Simulation summary

Crystal, Space group, Method, Energy relative to the hcp structure [meV/atom]
Kr, R-3m, vdW-DF3-opt1, 0.00
xenon, Fm-3m, SCAN+rVV10, -0.52